Computed values

amorphous 59SiO2–28BaO–13MgO (mol%); r²SCAN+rVV10 (remark: a learned potential made the glass); mass per unit volume 3.57 g cm⁻³
amorphous Sb40Se34Te26; r²SCAN+rVV10 (remark: a learned potential made the glass); density (d) 5.494 g cm⁻³; elastic modulus 18.919 GPa; mean coordination 2.612; average distance between bonded atoms 2.756 Å; formation energy per atom -0.110 eV atom⁻¹